DFT results

## La3CuSnSe7 (P63)
r2SCAN results
density: 5.97 g/cm³
energy above competing phases: -32 meV/atom
cohesive energy: 4.70 eV/atom
observed: density = 6.1208 g/cm³ (hexagonal, calculated from X-ray cell)

## Zn2(TeO3)Cl2 (P21/c)
r²SCAN+D4 results
density: 4.06 g/cm³
energy above competing phases: 7 meV/atom

## YbCu2 (Imma)
r2SCAN results
density: 9.57 g/cm³
energy above competing phases: -22 meV/atom
cohesive energy: 3.49 eV/atom
states at Fermi level: 0.57 per eV per atom

## TlLa2IO8 (C2/m)
r2SCAN results
density: 6.71 g/cm³
energy above competing phases: 69 meV/atom
cohesive energy: 4.71 eV/atom

## Si(OH)F3 (C2221)
r²SCAN+rVV10 results
density: 3.29 g/cm³
cohesive energy: 4.88 eV/atom

## NaMgN (P4/nmm)
optB86b-vdW results
density: 2.46 g/cm³

## Na2BaSb4O8 (P-4)
r2SCAN results
density: 3.79 g/cm³
cohesive energy: 4.18 eV/atom

## RbC2O2 (C2/m)
r2SCAN results
density: 2.87 g/cm³
cohesive energy: 5.44 eV/atom